Simulation summary

1. tetragonal LaPt2Al4Si [P4/nmm]: r²SCAN ε_1 at 633 nm -0.09, imaginary part of the dielectric constant at a wavelength of 633 nm 12
2. orthorhombic Ag3Au2Zn2 [Immm]: r²SCAN ε_1 at 633 nm -16, imaginary part of the dielectric constant at a wavelength of 633 nm 9.4
3. rhombohedral BaRh3 [R-3m]: r²SCAN ε_1 at 633 nm -6.4, imaginary part of the dielectric constant at a wavelength of 633 nm 22
4. La2Ag6Ga3 [P-62m]: r²SCAN ε_1 at 633 nm -12, imaginary part of the dielectric constant at a wavelength of 633 nm 15
5. NbTe3 [Cmcm]: r²SCAN+rVV10 ε_1 at 633 nm 15, imaginary part of the dielectric constant at a wavelength of 633 nm 18
6. orthorhombic Sr2IrC [Immm]: r²SCAN+rVV10 ε_1 at 633 nm -2.2, imaginary part of the dielectric constant at a wavelength of 633 nm 5.0
7. tetragonal LaAg2Zn4 [I4/mmm]: r²SCAN ε_1 at 633 nm -5.4, imaginary part of the dielectric constant at a wavelength of 633 nm 28
8. Hf3PtC [Cmcm]: r²SCAN ε_1 at 633 nm -2.3, imaginary part of the dielectric constant at a wavelength of 633 nm 19
9. CuSbAsTe [R-3m]: r²SCAN+rVV10 ε_1 at 633 nm 4.7, imaginary part of the dielectric constant at a wavelength of 633 nm 10
10. hexagonal Y4AlN3 [P6_3/mmc]: r²SCAN ε_1 at 633 nm 1.1, imaginary part of the dielectric constant at a wavelength of 633 nm 5.9
11. cubic PtCuAl2 [Fm-3m]: r²SCAN ε_1 at 633 nm 1.5, imaginary part of the dielectric constant at a wavelength of 633 nm 18
12. cubic Zr4Cu2C [Fd-3m]: r²SCAN ε_1 at 633 nm -0.56, imaginary part of the dielectric constant at a wavelength of 633 nm 20